With r2SCAN, we obtain for the (01-12) Th2Zn17-type Sm2Fe15Al2 surface a surface energy γ of 1.9 J m⁻².